SCAN gives Al4Se5S in Cm (remark: doubtful: it includes the strain energy of another functional's geometry) an enthalpy of mixing ΔH_mix from the Imm2 end members Al2S3 and Al2Se3 of 2.128 meV per atom.